* Cd₃Mg₃SeTe₅ (space group Cm, monoclinic): PET-OMat-S (machine-learned potential) formation energy per atom -0.72 eV atom⁻¹
* TaNb₂N₃ (tantalum niobium nitride) (space group Cm, monoclinic): GGA-PBEsol volume 10.6 Å^3/atom
* In2GaNAs2 (space group P3m1), at 4.5 GPa: r²SCAN+rVV10 mean density of states in a window of roughly ±0.2 eV centred on EF 0.137 states/eV per atom
* Sr₂NbSnO₆ (strontium niobium tin oxide) (space group I4/m, tetragonal): GGA-PBEsol mean density of states in a window of roughly ±0.2 eV centred on EF 0.185 states/eV per atom